| Formula | System | Functional | ZPE correction to the activation energy from the adsorbed state [eV] | Zero-point correction to the barrier measured from the separated reactants [eV] | Zero-point vibrational energy (ZPVE) correction to the pre-reaction adsorption energy [eV] | ZPE correction to the reaction energy (separated reactants → product) [eV] |
|---|---|---|---|---|---|---|
| fluorine-terminated (0001) surface of α-quartz SiO2 (9.7 F atoms per nm²) | etch step (*O)2SiF2 + CH3F(g) → (*O)SiF3 + *OCH3 (CH3F breaking the Si-O back bond), cell area 1.44 nm² | r2SCAN+rVV10 | -0.03 | 0.00 | 0.04 | 0.10 |